Computed values

## CrNbF₆ (P1̄, #2)
r2SCAN+U shifted to the HSE06 gap results
lowest photon energy with direct absorption coefficient α_dir ≥ 10 μm⁻¹: 2.91 eV

## Na₃Cu₃As₂ (R3̄m, #166)
r2SCAN shifted to the HSE06 gap results
lowest photon energy with direct absorption coefficient α_dir ≥ 10 μm⁻¹: 1.80 eV
linear absorption coefficient (direct transitions, 589 nm): 41 per μm

## KPtPaSe₃ (Cmcm, #63)
r2SCAN+rVV10 shifted to the HSE06 gap results
lowest photon energy with direct absorption coefficient α_dir ≥ 10 μm⁻¹: 2.11 eV

## Bi₂OSe₂ (P4/nmm, #129)
r2SCAN shifted to the HSE06 gap + spin-orbit coupling results
lowest photon energy with direct absorption coefficient α_dir ≥ 10 μm⁻¹: 1.02 eV

## C₉H₉N₃O₅ (P1̄, #2)
r2SCAN+rVV10 shifted to the HSE06 gap results
lowest photon energy with direct absorption coefficient α_dir ≥ 10 μm⁻¹: 4.39 eV

## CuMg3Cl8 (C2/m)
r2SCAN+rVV10 shifted to the HSE06 gap results
lowest photon energy with direct absorption coefficient α_dir ≥ 10 μm⁻¹: 3.95 eV

## Ag₂IrF₇ (C2/c, #15)
r2SCAN shifted to the HSE06 gap results
lowest photon energy with direct absorption coefficient α_dir ≥ 10 μm⁻¹: 3.15 eV

## RaCoP₂O₇ (P1̄, #2)
r2SCAN+U shifted to the HSE06 gap results
lowest photon energy with direct absorption coefficient α_dir ≥ 10 μm⁻¹: 7.44 eV